Computed values

At the r2SCAN meta-GGA level, Mg<sub>3</sub>Pd (Pnma) shows a nearest neighbours (Mg–Pd) of 2.67 Å. At the r2SCAN meta-GGA level, LiCuHfSeS<sub>2</sub> (Cmcm) shows a nearest neighbours (Cu–S) of 2.25 Å, a nearest neighbours (Cu–Se) of 2.42 Å, a nearest neighbours (Hf–S) of 2.55 Å and a nearest neighbours (Li–S) of 2.84 Å.